Computed values

When V4Co5RhPt2 (Cm) is calculated with r2SCAN, the average DOS within approximately ±0.4 eV of the Fermi level is 0.992 states/eV per atom and the enthalpy of mixing ΔH$_{mix}$ from the Cmmm end members V$_{2}$Rh$_{3}$Pt and V$_{2}$Co$_{3}$Pt is 7.722 meV/atom.